First-principles data

Calculations on orthorhombic Cu2Rb2SeTe (space group Amm2, orthorhombic) with r2SCAN+D3(BJ) (remark: without LO-TO splitting) yield a highest optical phonon frequency at Γ of 320 1/cm.
With DFT-HSE06, we obtain for hexagonal lithium strontium phosphide LiSrP (space group P-6m2, hexagonal) (+2.4% biaxial strain in the (11-20) plane) (remark: without LO-TO splitting) a highest optical phonon frequency at Γ of 422 1/cm.